GaAlO3 (Cm), +0.75% biaxial strain in the (001) plane / SevenNet-l3i5 (machine-learned potential) / E(ε) − E(0): 1.246 meV atom⁻¹ / average in-plane stress (tensile positive): 2.571 GPa
tetragonal AlGaN2 (P4/mmm), (001) in-plane biaxial strain of +1.6%, no out-of-plane cell relaxation / SCAN / E(ε) − E(0): 7.872 meV atom⁻¹ / average in-plane stress (tensile positive): 9.281 GPa